Calculated properties

Formula  Symmetry  Case  Functional  V/N [Å³ per atom]
InAg₂Ni₃  C2  -  optPBE-vdW  14.9
Ta3Al  P4/mmm  -  r2SCAN+rVV10  17.3
MnSc₂TeO₈  Cmmm  ferromagnetic configuration  r²SCAN  11.3
AlScY₂O₆  R-3  -  SevenNet-l3i5+D3(BJ) (machine-learned potential)  11.4
In2AlPAs2  P3m1  at 3 GPa  PET-OMat-S (machine-learned potential)  25.2
RuTi₂Ge₂  P4/mbm  -  HSE12  15.2
W₂S₃  P2₁/m  -0.5% (001) biaxial strain  PET-OMat-S (machine-learned potential)  16.6
Mo₃Ru  P2₁/m  -  r²SCAN  15.3
Sc3Co2Al4  P-6  spins alternating (0001) planes  GGA-PBEsol  16.1
Hf2Zr2Se7Te  Pm  -  HSE06+D3  26.5
C2H6N10S2  P-1  -  HSE06+D3(BJ)  10.6
Cu₃K₂RbP₂  R-3m  +1.5% uniaxial strain parallel to [11-20]  r²SCAN  23.8
Ru₃Nb₂Ta₃  Cmmm  -  PET-OMat-S (machine-learned potential)  16.5
BiTiSr₂Se₆  R-3  -  r²SCAN  28.3
PtIr₉  P-6m2  -  GGA-PBEsol  14.2
Sn₂CoPd₉  P4/mmm  -  SevenNet-0 (machine-learned potential)  16.0